Q: What does DFT-PBE give for a (10-17) slab of BaLaS<sub>2</sub> (No. 166)?
A: The electron work function is 2.5 eV.

Task: estimate the DFT-PBE result for a (101) slab of CsNi<sub>2</sub>S<sub>2</sub> (No. 139).
Answer: electron work function 3.8 eV

Task: estimate the DFT (r2SCAN) result for the (101) surface of Ca3Si4 (Immm).
Answer: electron work function 3.4 eV

Task: estimate the DFT-PBE result for a (10-10) slab of SrPt (No. 194).
Answer: electron work function 2.0 eV

Task: estimate the DFT (r2SCAN) result for a (112) slab of Pt<sub>6</sub>P (No. 123).
Answer: electron work function 5.5 eV

Q: What does DFT (r2SCAN) give for a (112) slab of HfPd<sub>2</sub> (No. 139)?
A: The electron work function is 4.0 eV.

Q: What does r2SCAN+rVV10 give for a (001) slab of Hf<sub>2</sub>Pd (No. 139)?
A: The electron work function is 4.5 eV.

Q: What does r2SCAN+rVV10 give for a (111) slab of C15 NaPt<sub>2</sub>?
A: The electron work function is 3.4 eV.

Task: estimate the DFT (r2SCAN) result for a (100) slab of La<sub>2</sub>Ru<sub>2</sub>Al (No. 14).
Answer: electron work function 2.3 eV

Task: estimate the DFT-PBE result for a (211) slab of Ac<sub>2</sub>AgAu (No. 225).
Answer: electron work function 2.8 eV

Q: What does DFT-PBE give for a (001) slab of Th<sub>2</sub>GeS (No. 129)?
A: The electron work function is 2.2 eV.

Q: What does DFT (r2SCAN) give for a (112) slab of Ca<sub>5</sub>Si<sub>3</sub> (No. 140)?
A: The electron work function is 2.3 eV.

Q: What does r2SCAN+rVV10 give for a (110) slab of ScMgAu<sub>2</sub> (No. 225)?
A: The electron work function is 3.9 eV.

Q: What does DFT (r2SCAN) give for a (111) slab of Pt<sub>3</sub>Ga<sub>7</sub> (No. 229)?
A: The electron work function is 4.1 eV.

Q: What does DFT (r2SCAN) give for a (101) slab of SrRhGe (No. 62)?
A: The electron work function is 2.1 eV.

Task: estimate the DFT (r2SCAN) result for the (101) surface of Ti5SiSb2 (I4/mcm).
Answer: electron work function 3.8 eV

Task: estimate the DFT (r2SCAN) result for a (01-12) slab of Th<sub>3</sub>C<sub>2</sub>N (No. 164).
Answer: electron work function 2.2 eV

Q: What does DFT-PBE give for the (103) surface of Ti2Ta (I4/mmm)?
A: The electron work function is 4.3 eV.

Q: What does DFT (r2SCAN) give for a (121) slab of Dy<sub>3</sub>Cu<sub>4</sub>Ge<sub>4</sub> (No. 71)?
A: The electron work function is 4.0 eV.

Task: estimate the DFT-PBE result for a (010) slab of La<sub>2</sub>Ru (No. 58).
Answer: electron work function 2.4 eV

Task: estimate the r2SCAN+rVV10 result for a (100) slab of ThIrSi<sub>3</sub> (No. 107).
Answer: electron work function 4.1 eV

Task: estimate the DFT (r2SCAN) result for a (10-10) slab of Pt<sub>5</sub>Sn (No. 189).
Answer: electron work function 5.1 eV

Q: What does r2SCAN+rVV10 give for a (111) slab of La<sub>3</sub>YSb<sub>2</sub> (No. 115)?
A: The electron work function is 3.1 eV.

Q: What does DFT (r2SCAN) give for a (11-22) slab of BaAg<sub>2</sub> (No. 191)?
A: The electron work function is 2.6 eV.